Calculated properties

| compound | symmetry | system | functional | remark | result |
|---|---|---|---|---|---|
| W2NiCoP4 | P-3m1 | at a pressure of 3 GPa | v2-sregTM | - | density of electronic states g(E) within roughly 0.2 eV on either side of the Fermi level 0.315 states/eV per atom |
| Sn3Ge2C7 | P3m1 | - | PET-OMat-S (machine-learned potential) | without LO-TO splitting | highest optical phonon frequency at Γ 1086 1/cm |
| ordered Ta0.5Nb0.5As | Imm2 | -1.2% (001) biaxial strain | PET-OMat-S (machine-learned potential) | - | frequency of the lowest Γ-point optical mode (negative values denote imaginary frequencies) 131.7 1/cm |
| NiHfGe | P4/nmm | - | PBEsol+DMFT | - | max. long-lived d moment (PM state) 0.093 μB; maximum instantaneous local moment of a d shell 0.999 μB; m*/m_band 1.246 |
| LiCuPdLa | R3m | - | PET-OMat-S (machine-learned potential) | - | mean atomic volume 20.3 A^3/atom |
| Au2In3P5 | P4/mmm | - | DFT-PBEsol | - | power reflection coefficient at 589 nm 60.76 %; Im(ñ) at 589 nm 3.673; refractive index at 193 nm 0.917 |
| NiCo3 | I4/mmm | +2% axial strain in the [110] direction | PBEsol+DMFT | - | max. long-lived d moment (PM state) 0.985 μB; maximum instantaneous local moment of a d shell 1.671 μB; m*/m_band 2.632 |
| BiCaAsO6 | P312 | - | vdW-DF3-opt2 | - | direction-averaged hole mass mh (harmonic mean) 3.921 m_0 |